Computed values

With DFT-LDA, we obtain for the (11-20) face of AlTa2Zr3C2 in P3m1, no. 156 (7.9 Å film) an electron work function of 3.09 eV.
With rev-vdW-DF2, we obtain for the (101) surface of LaCr2P2 in I4/mmm (7.1 Å film) an electron work function of 4.46 eV.
Calculations on the (101) face of Zn5Sc4Sr in P4/mmm, no. 123 (10.0 Å film) with r2SCAN+SOC yield an electron work function of 3.39 eV.
Calculations on the (100) face of Al7Ag4 in C2/m, no. 12 (9.1 Å film) with r2SCAN meta-GGA yield an electron work function of 3.92 eV.
Calculations on the (010) surface of VMoO5 in Cm (5.6 Å film) with HSE06 hybrid DFT yield an electron work function of 5.54 eV.
With HSE12s, we obtain for the (110) face of In4ZnBa in Cmcm, no. 63 (13.5 Å film) an electron work function of 3.20 eV.
Calculations on the (10-10) surface of BaZrPd2Sb2 in P-3m1 (11.8 Å film) with DFT-LDA yield an electron work function of 4.32 eV.
With TASK, we obtain for antimony incorporated on the titanium sublattice in a sheet of TiHf2Se6 (1 in 4) an electron work function of 5.82 eV.
Calculations on the (010) surface of ScHf5C6 in C2/m (4.9 Å film) with HSE06 hybrid DFT yield an electron work function of 3.92 eV.
With HSE06 hybrid DFT, we obtain for the (10-10) face of Cu2LaMg in P63/mmc, no. 194 (7.9 Å film) an electron work function of 2.97 eV.
With GGA-PBEsol, we obtain for the (11-20) surface of Ca2LaAg2Ge2 in R-3m (9.1 Å film) an electron work function of 3.21 eV.
With BEEF-vdW, we obtain for the (110) face of Sn4Au in I41/a, no. 88 (6.6 Å film) an electron work function of 4.37 eV.